DFT results

## Ru at the Mo(110)/bcc Ta(110) coincidence interface, one solute per 0.63 nm² of interface, lattice-matched at 9:8 surface cells with a 19.5° twist, mismatch strain of 1.1% and 1.1% taken up by Ta
RPBE results
remark: the same calculation in r2SCAN missed its lab check; an idealized interface, with no sites tried inside the Ta; an atom of the conductor has entered the other material
Rice-Wang embrittlement energy per solute atom, signed negative for embrittlers and positive for cohesion enhancers, solute ending up on the Mo fracture surface: -0.08 eV

## Sb at the Mo Σ3 (112) symmetric tilt GB with [1-10] tilt axis (bcc), areal solute density 1/0.73 nm⁻²
r2SCAN results
remark: only its sign was checked against measurements
solute-induced change in the work of separation per solute atom in the Rice-Wang model, lowest-energy site on either fracture surface (negative = embrittling): -2.92 eV
ΔW_sep (solute at its lowest-energy fracture-surface site): -0.64 J m⁻²

## hcp Ru (11-23)[1-100] symmetric tilt grain boundary containing Nb, areal solute density 1/0.83 nm⁻²
PBEsol results
remark: only its sign in r2SCAN was checked against measurements
solute-induced change in the work of separation per solute atom in the Rice-Wang model, lowest-energy site on either fracture surface (negative = embrittling): 0.19 eV

## Ga at a Σ = 13 (320)[001] symmetric tilt GB in face-centred cubic Cu, areal solute density 1/0.69 nm⁻²
r2SCAN results
remark: only its sign was checked against measurements
Rice-Wang strengthening energy per solute atom (positive = strengthening, negative = embrittling), solute left at its as-cleaved site: -0.25 eV
ΔW_sep per unit area, no solute redistribution after cleavage: -0.06 J m⁻²

## Cl at the Σ3 (111)[1-10] symmetric tilt grain boundary in bcc W, one solute atom per 0.70 nm²
RPBE results
remark: only its sign in r2SCAN was checked against measurements
solute-induced change in the work of separation per solute atom in the Rice-Wang model, lowest-energy site on either fracture surface (negative = embrittling): -4.98 eV

## In at the Rh/β-Si₃N₄ coincidence phase boundary, (111) plane of Rh against (0001) plane of β-Si₃N₄, one impurity atom per 1.56 nm², near-coincidence match of 25:3 surface cells, in-plane rotation 30°, misfit accommodated by straining Si₃N₄ 2% and 2%
r2SCAN results
remark: this method missed its lab check; an idealized interface, with no sites tried inside the Si3N4; the host has moments that may be an artifact; may not be fully relaxed; the fracture surfaces are metastable; includes a transfer of charge that parted faces wouldn't have
solute-induced change in the work of separation per solute atom in the Rice-Wang model, solute on the Si₃N₄ side after fracture (negative = embrittling): 0.83 eV
ΔW_sep (solute on the Si₃N₄ fracture surface): 0.09 J m⁻²

## Co segregated to the coincidence interface between Mo(110) and N-terminated wurtzite AlN(000-1), one impurity atom per 0.84 nm², near-coincidence match of 6:5 surface cells, in-plane rotation 19.5°, misfit accommodated by straining AlN 1.4% and -0.6%
r2SCAN results
remark: this method missed its lab check; an idealized interface, with no sites tried inside the AlN
Rice-Wang embrittlement energy per solute atom, signed negative for embrittlers and positive for cohesion enhancers, solute ending up on the Mo fracture surface: 0.08 eV
change in ideal work of separation per area, solute remaining on the Mo surface: 0.02 J m⁻²

## C in place of Si at the coincidence-lattice heterointerface of C54 TiSi₂(001) and Ru(0001), 0.79 nm²/solute atom, surface cells 1:3, twist θ = 29.9°, ε(Ru) = 2% and 1.4%, a < b < c
r2SCAN results
remark: this method missed its lab check; an idealized interface, with no sites tried inside the Ru; may depend strongly on the coverage; the conductor would break within itself first
solute-induced change in the work of separation per solute atom in the Rice-Wang model, solute on the TiSi₂ side after fracture (negative = embrittling): -1.77 eV
ΔW_sep (solute on the TiSi₂ fracture surface): -0.36 J m⁻²

## Co-doped Rh(111)/bcc Ta(110) coincidence interface, one solute per 0.75 nm² of interface, lattice-matched at 6:5 surface cells with a 19.5° twist, mismatch strain of -0.4% and -2.4% taken up by Ta
PBEsol results
remark: the same calculation in r2SCAN missed its lab check; an idealized interface, with no sites tried inside the Ta; the conductor would break within itself first
Rice-Wang embrittlement energy per solute atom, signed negative for embrittlers and positive for cohesion enhancers, solute ending up on the Rh fracture surface: -0.10 eV

## interstitial B at the coincidence interface of B20 CoSi(001) with O-terminated α-quartz SiO2(0001), one impurity atom per 1.54 nm², near-coincidence match of 8:7 surface cells, in-plane rotation 0°, misfit accommodated by straining SiO₂ 2.9% and 1.8%
RPBE results
remark: the same calculation in r2SCAN missed its lab check; an idealized interface, with no sites tried inside the SiO2; the partner has distorted; the host has moments that may be an artifact; the interface was relaxed in a higher electronic state; the conductor would break within itself first; the fracture surfaces are metastable; the bare oxygen-rich face may have a lower form
solute-induced change in the work of separation per solute atom in the Rice-Wang model, solute on the CoSi side after fracture (negative = embrittling): 0.13 eV

## Ni substituting for Rh at the Σ5 (310)[001] symmetric tilt grain boundary in CsCl-type RhAl, one solute atom per 0.84 nm²
PBEsol results
remark: not checked against measurements
solute-induced change in the work of separation per solute atom in the Rice-Wang model, lowest-energy site on either fracture surface (negative = embrittling): 0.11 eV

## La-doped Cu(111)/bcc Ta(110) coincidence interface, one solute per 0.78 nm² of interface, lattice-matched at 14:10 surface cells with a 10.2° twist, mismatch strain of 3.1% and -2.7% taken up by Ta
r2SCAN results
remark: this method missed its lab check; an idealized interface, with no sites tried inside the Ta; the conductor would break within itself first
Rice-Wang embrittlement energy per solute atom, signed negative for embrittlers and positive for cohesion enhancers, solute ending up on the Cu fracture surface: -2.55 eV
change in ideal work of separation per area, solute remaining on the Cu surface: -0.53 J m⁻²

## Ge at the coincidence interface of Ru(0001) with bcc Ta(110), one solute atom per 0.76 nm², matched at 6:5 surface cells, rotated by 19.5°, Ta strained by 0.2% and -1.8%
PBEsol results
remark: the same calculation in r2SCAN missed its lab check; an idealized interface, with no sites tried inside the Ta; the conductor would break within itself first
Rice-Wang embrittlement energy per solute atom, signed negative for embrittlers and positive for cohesion enhancers, solute ending up on the Ru fracture surface: -1.18 eV

## nickel segregated at the Cu(001)∥TiN(001) coincidence interface, one impurity atom per 0.83 nm², near-coincidence match of 13:9 surface cells, in-plane rotation 33.7°, misfit accommodated by straining TiN 1.5% and 1.5%
PBEsol results
remark: the same calculation in r2SCAN missed its lab check; an idealized interface, with no sites tried inside the TiN
Rice-Wang embrittlement energy per solute atom, signed negative for embrittlers and positive for cohesion enhancers, solute ending up on the Cu fracture surface: 0.62 eV

## P at the coincidence boundary between Ir (111) and TiN (001), one impurity atom per 1.02 nm², near-coincidence match of 16:11 surface cells, in-plane rotation 4.3°, misfit accommodated by straining TiN 3.6% and 0.3%
r2SCAN results
remark: this method missed its lab check; an idealized interface, with no sites tried inside the TiN
Rice-Wang embrittlement energy per solute atom, signed negative for embrittlers and positive for cohesion enhancers, solute ending up on the Ir fracture surface: -2.23 eV
change in ideal work of separation per area, solute remaining on the Ir surface: -0.35 J m⁻²

## Si at the Ir(111)/Ti(0001) coincidence interface, one solute per 1.02 nm² of interface, lattice-matched at 16:13 surface cells with a 13.9° twist, mismatch strain of 2.7% and 2.7% taken up by Ti
RPBE results
remark: the same calculation in r2SCAN missed its lab check; an idealized interface, with no sites tried inside the Ti; the interface's composition is only metastable; a lower structure may exist; the conductor would break within itself first
Rice-Wang embrittlement energy per solute atom, signed negative for embrittlers and positive for cohesion enhancers, solute ending up on the Ir fracture surface: -0.65 eV